{"compound": "Hg3Tl", "space_group": "Pm-3m", "system": "r2SCAN structure", "method": "PBEsol + Boltzmann transport with a constant mean free path", "remark": "the same calculation in r2SCAN missed its lab check", "apparent carrier density from the size of the mean Hall coefficient at 295 K [×10²² cm⁻³]": 1.02, "Hall mobility at 295 K per nm of mean free path [cm²/(V s)]": 4.32}
{"compound": "the reaction MoO2Cl2(g) + 2 NH3(g) → Mo(s) + N2(g) + 2 HCl(g) + 2 H2O(g)", "method": "CCSD(T) with measured sublimation enthalpies", "reaction enthalpy at 298 K [eV]": 0.28}
{"compound": "H-terminated Si(110) (one H per surface Si atom)", "system": "etch step (*Si)(*SiH)2SiF + H2O(g) → (*SiH)2SiF(OH) + *SiH (H2O breaking the Si-Si back bond), computational cell spanning 1.25 nm² in the surface plane", "method": "RPBE//r2SCAN+rVV10", "remark": "not checked against measurements", "adsorption energy before reaction (negative if bound) [eV]": 0.00, "reaction energy (from the separated reactants to the product) [eV]": -0.17}
{"compound": "the reaction HN(CH3)2* → N(CH3)2* + H* on Si-terminated tetragonal MoSi2(112) precovered with 14.5 Si per nm²", "system": "1.24 nm² cell", "method": "rev-vdW-DF2", "remark": "the layer is metastable", "N-H distance in the transition state (breaking bond) [Å]": 1.55, "magnitude of the transition state's imaginary frequency (rigid slab) [cm-1]": 871, "net Bader charge on the adsorbate in the transition state [e]": -0.68, "zero-point correction to the forward barrier [eV]": -0.22}
{"compound": "Ti54B36N10 in the amorphous state", "system": "melt-quench model", "method": "DFT-PBEsol", "remark": "some light atoms bonded to each other; a learned potential made the glass", "density of states at the Fermi level [states/(eV atom)]": 0.61}
{"compound": "CoSi2 (cobalt disilicide)", "space_group": "Fm-3m, no. 225", "system": "Ag_Co", "method": "DFT-r2SCAN", "remark": "not checked against measurements", "solution energy (against bulk Ag and bulk Co) [eV]": 2.85}
{"compound": "ferroelectric orthorhombic zirconia", "system": "Ti_Zr", "method": "DFT-HSE06", "remark": "less sure for a partly filled d or f shell; the carriers may be the host's own; a charge may not be stable; the host's gap may be too narrow; this method missed its lab check", "transition level above valence band (+2/0) [eV]": 1.05, "transition level below conduction band (+2/0) [eV]": 4.48}
{"compound": "RuAl(110)/Pca2_1-HfO2(001)/RuAl(110) heterostructure under short-circuit boundary conditions", "system": "monodomain ferroelectric 8 cation layers thick, CsCl-phase RuAl strained to be commensurate with it, sharp interfaces, zero of polarization at cubic fluorite", "method": "TASK on r2SCAN+rVV10 geometries", "remark": "the same calculation in r2SCAN+rVV10 missed its lab check; includes any change in the interface's bonding", "change in the electron barrier on polarization switching (pointing away from the electrode minus toward it) [eV]": -0.49}